zinc-blende CdS, Al_i defect; DFT (r2SCAN) (remark: the guest may have taken a host atom's site); distance from the Al atom to its nearest neighbour, S (charge +1): 2.28 Å